Fr2MoOCl5 [I4mm], (100) surface, 3.6 Å film / DFT-HSE06 / ionization energy: 6.56 eV
IrAuSn$_{4}$ [P4/mmm] / DFT-r2SCAN / enthalpy of formation: -0.17 eV per atom
RhNi$_{3}$ [P6$_{3}$/mmc], (0001) surface, 8.2 Å thick film / DFT-PBEsol / spin polarisation near the Fermi level: -59.69 % / maximum site-projected spin moment: 0.913 μ_B
Sc$_{3}$Pt$_{2}$ [P$\bar{3}$m1], (10$\bar{1}$0) surface, 11.8 Å thick film / SCAN+rVV10 / DOS near E$_{F}$ (about ±0.2 eV): 0.756 states/eV per atom